First-principles data

C [Fd-3m], In on C's site, charge +1, spin 1, about C3v symmetry, nucleus: C with 3 C at 1.48 to 1.50 Å and 1 In at 1.93 Å, with the most spin, mean of 3 alike by DD-PBE0 on HSE06 geometries -> ¹³C isotropic hyperfine parameter a_iso 18.6 MHz, b(¹³C) (where A∥ = a + 2b) 20.1 MHz, local spin population from Voronoi analysis 0.330 electrons
4H-SiC, substitutional boron on the carbon site complexed with substitutional magnesium on the silicon site (B_C–Mg_Si), 4H polytype, charge 0, spin 1/2, on the hexagonal site of Si and the quasi-cubic site of C, about C1 symmetry, nucleus: C with 3 Si at 1.86 Å and 1 Mg at 2.15 Å, with the most spin by r2SCAN on HSE06 geometries (remark: this charge is never the stable one; in a test radical the isotropic part was over 25% off the all-electron value) -> ¹³C isotropic hyperfine parameter a_iso 60.0 MHz, b(¹³C) (where A∥ = a + 2b) 39.7 MHz